{"formula": "amorphous In-Ga-O with In:Ga = 1:5", "case": "O atom (bonded to 3 Ga; 2.73 Å from the defect) at an O vacancy (charge +2; the missing O was bonded to 3 Ga; nearest metals Ga at 1.8 Å, Ga at 2.3 Å, Ga at 2.4 Å, Ga at 2.5 Å and In at 3.5 Å)", "xc": "r²SCAN", "remark": "such values missed their lab check; a learned potential made the glass", "quadrupole coupling C_Q of ¹⁷O [MHz]": 6.14, "field-gradient asymmetry η": 0.22}
{"formula": "amorphous In-Ga-Zn-O (In:Ga:Zn = 1:2:1)", "case": "O atom (bonded to 1 In, 2 Ga and 1 Zn; 4.00 Å from the defect) at interstitial H (charge -1; as a hydroxyl; nearest metals Zn at 2.3 Å, Ga at 2.6 Å, In at 2.7 Å, In at 2.7 Å and In at 2.8 Å)", "xc": "LAK on r2SCAN geometries", "remark": "such values missed their lab check; a learned potential made the glass; metals trap two of the electrons, and in HSE06 such forms are almost never as stable as charge +1; includes a lasting rearrangement of the glass", "quadrupole coupling C_Q of ¹⁷O [MHz]": -2.39}
{"formula": "amorphous In-Zn-O with In:Zn = 1:1", "case": "O atom (bonded to 4 In; 3.83 Å from the defect) at interstitial H (charge +1; as a hydroxyl; nearest metals Zn at 2.5 Å, Zn at 2.5 Å, In at 2.7 Å, In at 3.0 Å and In at 3.0 Å)", "xc": "HSE06 on r2SCAN geometries", "remark": "such values missed their lab check; a learned potential made the glass", "quadrupole coupling C_Q of ¹⁷O [MHz]": 2.70}
{"formula": "amorphous In-Ga-O with In:Ga = 2:1", "case": "O atom (bonded to 2 In and 2 Ga; 3.63 Å from the defect) at an O vacancy (charge +2; the missing O was bonded to 3 In; nearest metals In at 1.8 Å, In at 2.1 Å, In at 2.5 Å, In at 3.3 Å and Ga at 3.3 Å)", "xc": "HSE06 on r2SCAN geometries", "remark": "such values missed their lab check; a learned potential made the glass; includes a lasting rearrangement of the glass", "quadrupole coupling C_Q of ¹⁷O [MHz]": -3.54}
{"formula": "amorphous In-Ga-Zn-O (In:Ga:Zn = 1:4:1)", "case": "O atom (bonded to 2 Ga and 1 Zn; 3.00 Å from the defect) at an O vacancy (charge 0; the missing O was bonded to 3 Ga; nearest metals Ga at 2.2 Å, Ga at 2.3 Å, Ga at 2.3 Å, Zn at 2.8 Å and Ga at 3.1 Å)", "xc": "r²SCAN", "remark": "such values missed their lab check; a learned potential made the glass; includes a lasting rearrangement of the glass", "quadrupole coupling C_Q of ¹⁷O [MHz]": 5.06, "field-gradient asymmetry η": 0.89}
{"formula": "amorphous In-Ga-Zn-O (In:Ga:Zn = 1:1:4)", "case": "O atom (neighbours Zn at 1.93 Å (which has 4 O), Zn at 2.04 Å (5 O), Zn at 2.05 Å (5 O), Zn at 2.14 Å (5 O); 2.7 Å from the defect) at interstitial H (charge -1; as H on metal; nearest metals Zn at 1.6 Å, Zn at 1.8 Å, Zn at 2.7 Å, Zn at 3.0 Å and Ga at 3.1 Å)", "xc": "LAK on r2SCAN geometries", "remark": "such values missed their lab check; a learned potential made the glass; usually not the lowest form at this charge", "quadrupole coupling C_Q of ¹⁷O [MHz]": 2.67, "field-gradient asymmetry η": 0.73}
{"formula": "amorphous In-Ga-Zn-O (In:Ga:Zn = 3:1:1)", "case": "O atom (bonded to 2 In and 1 Zn; 2.91 Å from the defect) at an O vacancy (charge 0; the missing O was bonded to 3 In; nearest metals In at 1.7 Å, In at 1.9 Å, In at 2.0 Å, In at 3.6 Å and Zn at 3.7 Å)", "xc": "HSE06 on r2SCAN geometries", "remark": "such values missed their lab check; a learned potential made the glass", "quadrupole coupling C_Q of ¹⁷O [MHz]": -5.32}
{"formula": "amorphous Ga-Zn oxide (Ga:Zn = 1:1)", "case": "O atom (of a hydroxyl; neighbours Ga at 1.88 Å (which has 5 O), Zn at 2.12 Å (4 O); H at 0.970 Å; 0.97 Å from the defect) at interstitial H (charge +1; as a hydroxyl; nearest metals Ga at 2.4 Å, Zn at 2.7 Å, Ga at 2.8 Å, Zn at 2.8 Å and Ga at 3.4 Å)", "xc": "HSE06 on r2SCAN geometries", "remark": "such values missed their lab check; a learned potential made the glass; the sign means little, as η is near 1", "quadrupole coupling C_Q of ¹⁷O [MHz]": 6.98, "field-gradient asymmetry η": 0.95}
{"formula": "amorphous In-Zn-O with In:Zn = 5:1", "case": "O atom (bonded to 1 In and 2 Zn; 3.14 Å from the defect) at an O vacancy with one H 3.4 Å away (charge -1; as H on metal; the missing O was bonded to 3 In and 1 Zn; the metals nearest to the vacant site are In at 1.7 Å, In at 2.0 Å, In at 2.4 Å, In at 2.5 Å and Zn at 3.7 Å)", "xc": "LAK on r2SCAN geometries", "remark": "such values missed their lab check; a learned potential made the glass; the structure isn't a minimum in HSE06; it may ionize in a larger cell; metals trap two of the electrons, and in HSE06 such forms are almost never as stable as charge +1", "quadrupole coupling C_Q of ¹⁷O [MHz]": 3.64}
{"formula": "amorphous Ga-Zn-O with Ga:Zn = 1:5", "case": "O atom (of a hydroxyl; neighbours Zn at 2.01 Å (which has 4 O), Zn at 2.05 Å (4 O), Zn at 2.16 Å (4 O); H at 1.002 Å; 1.0 Å from the defect) at interstitial H (charge +1; as a hydroxyl; nearest metals Zn at 2.3 Å, Zn at 2.3 Å, Zn at 2.4 Å, Zn at 2.6 Å and Zn at 2.9 Å)", "xc": "HSE06 on r2SCAN geometries", "remark": "such values missed their lab check; a learned potential made the glass", "quadrupole coupling C_Q of ¹⁷O [MHz]": -3.98, "field-gradient asymmetry η": 0.37}
{"formula": "amorphous In-Ga-Zn-O (In:Ga:Zn = 2:3:1)", "case": "O atom (bonded to 2 In, 1 Ga and 1 Zn at 2.02 to 2.37 Å), melt-quench model no. 6, without defects", "xc": "r²SCAN", "remark": "such values missed their lab check; a learned potential made the glass", "quadrupole coupling C_Q of ¹⁷O [MHz]": -0.51, "field-gradient asymmetry η": 0.71}
{"formula": "amorphous In-Zn-O with In:Zn = 1:3", "case": "O atom (bonded to 1 In and 3 Zn; 3.05 Å from the defect) at an O vacancy holding two H (charge +2; as one H on metal and a hydroxyl; the missing O was bonded to 4 Zn; nearest metals Zn at 1.9 Å, Zn at 1.9 Å, Zn at 2.1 Å, Zn at 3.2 Å and Zn at 3.4 Å)", "xc": "LAK on r2SCAN geometries", "remark": "such values missed their lab check; a learned potential made the glass", "quadrupole coupling C_Q of ¹⁷O [MHz]": 2.35}
{"formula": "amorphous In-Ga-Zn-O (In:Ga:Zn = 10:1:1)", "case": "O atom (bonded to 4 In at 2.17 to 2.23 Å), melt-quench model no. 7, without defects", "xc": "r²SCAN", "remark": "such values missed their lab check; a learned potential made the glass", "quadrupole coupling C_Q of ¹⁷O [MHz]": 2.45, "field-gradient asymmetry η": 0.72}
{"formula": "non-crystalline InGaZnO4", "case": "O atom (bonded to 2 Ga and 1 Zn; 3.41 Å from the defect) at an O vacancy with one H 3.5 Å away (charge -1; as H on metal; the missing O was bonded to 3 In and 1 Zn; the metals nearest to the vacant site are Zn at 1.5 Å, Zn at 1.7 Å, Zn at 1.8 Å, Zn at 2.4 Å and Zn at 3.2 Å)", "xc": "LAK on r2SCAN geometries", "remark": "such values missed their lab check; a learned potential made the glass; metals trap two of the electrons, and in HSE06 such forms are almost never as stable as charge +1; includes a lasting rearrangement of the glass", "quadrupole coupling C_Q of ¹⁷O [MHz]": 3.39}
{"formula": "amorphous In-Ga-Zn-O (In:Ga:Zn = 2:1:3)", "case": "O atom (bonded to 1 In and 3 Zn at 1.99 to 2.16 Å), melt-quench model no. 6, without defects", "xc": "r²SCAN", "remark": "such values missed their lab check; a learned potential made the glass", "quadrupole coupling C_Q of ¹⁷O [MHz]": 2.87, "field-gradient asymmetry η": 0.68}
{"formula": "amorphous In-Ga-O with In:Ga = 1:2", "case": "O atom (bonded to 2 In and 2 Ga; to 1 In and 2 Ga without the defect; 3.57 Å from the defect) at an O vacancy with one H 3.6 Å away (charge -1; as H on metal; the missing O was bonded to 1 In and 2 Ga; the metals nearest to the vacant site are In at 1.5 Å, Ga at 1.7 Å, In at 2.5 Å, Ga at 3.0 Å and Ga at 3.3 Å)", "xc": "LAK on r2SCAN geometries", "remark": "such values missed their lab check; a learned potential made the glass; metals trap two of the electrons, and in HSE06 such forms are almost never as stable as charge +1", "quadrupole coupling C_Q of ¹⁷O [MHz]": 2.19}
{"formula": "amorphous In-Zn-O with In:Zn = 1:2", "case": "O atom (bonded to 4 Zn; 2.91 Å from the defect) at an O vacancy holding two H (charge 0; as two H on metals; the missing O was bonded to 1 In and 3 Zn; nearest metals Zn at 1.8 Å, In at 1.8 Å, Zn at 2.2 Å, Zn at 2.7 Å and In at 3.2 Å)", "xc": "r²SCAN", "remark": "such values missed their lab check; a learned potential made the glass", "quadrupole coupling C_Q of ¹⁷O [MHz]": 1.57, "field-gradient asymmetry η": 0.64}
{"formula": "amorphous In-Zn-O with In:Zn = 2:1", "case": "O atom (bonded to 3 In and 1 Zn; 2.88 Å from the defect) at an O vacancy (charge 0; the missing O was bonded to 3 In; nearest metals In at 1.6 Å, In at 2.0 Å, In at 2.4 Å, Zn at 3.1 Å and In at 3.5 Å)", "xc": "HSE06 on r2SCAN geometries", "remark": "such values missed their lab check; a learned potential made the glass", "quadrupole coupling C_Q of ¹⁷O [MHz]": -2.46}
{"formula": "amorphous In-Ga-O with In:Ga = 1:1", "case": "O atom (bonded to 2 In and 1 Ga at 1.88 to 2.08 Å), melt-quench model no. 8, without defects", "xc": "r²SCAN", "remark": "such values missed their lab check; a learned potential made the glass", "quadrupole coupling C_Q of ¹⁷O [MHz]": 5.70, "field-gradient asymmetry η": 0.39}
{"formula": "amorphous In-Zn-O with In:Zn = 1:5", "case": "O atom (bonded to 1 In and 2 Zn; to 1 In and 3 Zn without the defect; 2.73 Å from the defect) at an O vacancy holding two H (charge 0; as two H on metals; the missing O was bonded to 4 Zn; nearest metals Zn at 1.7 Å, Zn at 2.0 Å, Zn at 2.1 Å, Zn at 2.6 Å and In at 3.1 Å)", "xc": "LAK on r2SCAN geometries", "remark": "such values missed their lab check; a learned potential made the glass", "quadrupole coupling C_Q of ¹⁷O [MHz]": 4.63}
{"formula": "amorphous Ga2O3", "case": "O atom (of a hydroxyl; neighbours Ga at 1.83 Å (which has 4 O), Ga at 2.03 Å (6 O); H at 0.978 Å; 0.98 Å from the defect) at interstitial H (charge -1; as a hydroxyl; nearest metals Ga at 2.3 Å, Ga at 2.5 Å, Ga at 2.7 Å, Ga at 2.8 Å and Ga at 3.0 Å)", "xc": "LAK on r2SCAN geometries", "remark": "such values missed their lab check; a learned potential made the glass; metals trap two of the electrons; includes a lasting rearrangement of the glass", "quadrupole coupling C_Q of ¹⁷O [MHz]": 7.42, "field-gradient asymmetry η": 0.68}
{"formula": "amorphous Ga-Zn oxide (Ga:Zn = 2:1)", "case": "O atom (bonded to 2 Ga and 1 Zn; 3.88 Å from the defect) at interstitial H (charge -1; as a hydroxyl; nearest metals Ga at 2.3 Å, Zn at 2.4 Å, Ga at 2.5 Å, Ga at 2.5 Å and Zn at 2.7 Å)", "xc": "LAK on r2SCAN geometries", "remark": "such values missed their lab check; a learned potential made the glass; metals trap two of the electrons; includes a lasting rearrangement of the glass", "quadrupole coupling C_Q of ¹⁷O [MHz]": -4.96}
{"formula": "amorphous In-Ga-Zn-O (In:Ga:Zn = 2:1:2)", "case": "O atom (bonded to 2 In and 1 Ga; 3.82 Å from the defect) at interstitial H (charge -1; as H on metal; nearest metals Ga at 1.7 Å, In at 1.8 Å, Zn at 3.0 Å, In at 3.0 Å and Zn at 3.1 Å)", "xc": "r²SCAN", "remark": "such values missed their lab check; a learned potential made the glass; usually not the lowest form at this charge; includes a lasting rearrangement of the glass", "quadrupole coupling C_Q of ¹⁷O [MHz]": 5.02, "field-gradient asymmetry η": 0.23}
{"formula": "amorphous In-Ga-Zn-O (In:Ga:Zn = 3:2:1)", "case": "O atom (bonded to 2 In and 2 Zn; 3.90 Å from the defect) at interstitial H (charge +1; as a hydroxyl; nearest metals Zn at 2.4 Å, Ga at 2.5 Å, Zn at 2.5 Å, In at 2.9 Å and In at 3.1 Å)", "xc": "r²SCAN", "remark": "such values missed their lab check; a learned potential made the glass", "quadrupole coupling C_Q of ¹⁷O [MHz]": 2.50, "field-gradient asymmetry η": 0.40}
{"formula": "amorphous In2O3", "case": "O atom (bonded to 3 In; to 4 In without the defect; 2.71 Å from the defect) at interstitial H (charge -1; as a hydroxyl; nearest metals In at 2.6 Å, In at 2.7 Å, In at 2.7 Å, In at 2.8 Å and In at 2.9 Å)", "xc": "LAK on r2SCAN geometries", "remark": "such values missed their lab check; a learned potential made the glass; it may ionize in a larger cell; metals trap two of the electrons, and in HSE06 such forms are almost never as stable as charge +1; includes a lasting rearrangement of the glass", "quadrupole coupling C_Q of ¹⁷O [MHz]": 4.29}
{"formula": "amorphous In-Ga-Zn-O (In:Ga:Zn = 3:1:2)", "case": "O atom (bonded to 4 In; 3.95 Å from the defect) at interstitial H (charge -1; as H on metal; nearest metals Zn at 1.7 Å, In at 1.8 Å, In at 2.8 Å, In at 2.8 Å and Ga at 3.4 Å)", "xc": "HSE06 on r2SCAN geometries", "remark": "such values missed their lab check; a learned potential made the glass; usually not the lowest form at this charge", "quadrupole coupling C_Q of ¹⁷O [MHz]": 3.77}
{"formula": "amorphous In-Ga-Zn-O (In:Ga:Zn = 4:1:1)", "case": "O atom (bonded to 3 In and 1 Ga; 3.65 Å from the defect) at interstitial H (charge -1; as a hydroxyl; nearest metals Zn at 2.4 Å, In at 2.5 Å, Zn at 2.7 Å, In at 2.8 Å and In at 3.0 Å)", "xc": "LAK on r2SCAN geometries", "remark": "such values missed their lab check; a learned potential made the glass; it may ionize in a larger cell; metals trap two of the electrons, and in HSE06 such forms are almost never as stable as charge +1", "quadrupole coupling C_Q of ¹⁷O [MHz]": -2.84}
{"formula": "amorphous In-Ga-O with In:Ga = 3:1", "case": "O atom (bonded to 3 In; 3.73 Å from the defect) at interstitial H (charge -1; as H on metal; nearest metals In at 1.8 Å, In at 1.9 Å, Ga at 2.8 Å, In at 3.1 Å and In at 3.4 Å)", "xc": "LAK on r2SCAN geometries", "remark": "such values missed their lab check; a learned potential made the glass; usually not the lowest form at this charge", "quadrupole coupling C_Q of ¹⁷O [MHz]": 4.81}
{"formula": "amorphous In-Ga-Zn-O (In:Ga:Zn = 5:1:6)", "case": "O atom (bonded to 2 In, 1 Ga and 1 Zn; 2.85 Å from the defect) at an O vacancy with one H 2.7 Å away (charge -1; as H on metal; the missing O was bonded to 1 In and 3 Zn; the metals nearest to the vacant site are Zn at 1.6 Å, Zn at 1.8 Å, In at 2.0 Å, Zn at 2.2 Å and Zn at 3.1 Å)", "xc": "LAK on r2SCAN geometries", "remark": "such values missed their lab check; a learned potential made the glass; it may ionize in a larger cell; metals trap two of the electrons, and in HSE06 such forms are almost never as stable as charge +1", "quadrupole coupling C_Q of ¹⁷O [MHz]": 1.55}
{"formula": "amorphous Ga-Zn oxide (Ga:Zn = 1:2)", "case": "O atom (bonded to 5 Zn; to 4 Zn without the defect; 3.20 Å from the defect) at interstitial H (charge +1; as a hydroxyl; nearest metals Zn at 2.4 Å, Zn at 2.5 Å, Ga at 2.6 Å, Zn at 2.7 Å and Ga at 3.4 Å)", "xc": "LAK on r2SCAN geometries", "remark": "such values missed their lab check; a learned potential made the glass; includes a lasting rearrangement of the glass", "quadrupole coupling C_Q of ¹⁷O [MHz]": 1.66}
{"formula": "amorphous Ga-Zn-O with Ga:Zn = 5:1", "case": "O atom (bonded to 3 Ga at 1.81 to 1.98 Å), melt-quench model no. 5, without defects", "xc": "r²SCAN", "remark": "such values missed their lab check; a learned potential made the glass", "quadrupole coupling C_Q of ¹⁷O [MHz]": 5.83, "field-gradient asymmetry η": 0.55}
{"formula": "amorphous In-Ga-Zn-O (In:Ga:Zn = 1:1:2)", "case": "O atom (bonded to 2 In and 1 Ga; 3.63 Å from the defect) at interstitial H (charge -1; as a hydroxyl; nearest metals Ga at 2.3 Å, Zn at 2.5 Å, Ga at 2.5 Å, Ga at 2.8 Å and Zn at 3.0 Å)", "xc": "LAK on r2SCAN geometries", "remark": "such values missed their lab check; a learned potential made the glass; metals trap two of the electrons, and in HSE06 such forms are almost never as stable as charge +1; includes a lasting rearrangement of the glass", "quadrupole coupling C_Q of ¹⁷O [MHz]": 5.15}